First-principles data

Crystal & Space group & System & Method & net magnetic moment μ [Bohr magnetons per atom] \\
\hline
FeCoNi2 & P-3m1 & (11-20) surface, 7.4 Å film & HSE06 & 1.70 \\
HfCrAl4 & Pmma & - & HSE06 & 0.32 \\
Sn2MnTe4 & C2/m & (100) surface, 20.3 Å film & HSE12 & 0.62 \\
tetragonal Co$_3$PtIr$_2$ & #123 & - & r²SCAN-L & 0.63 \\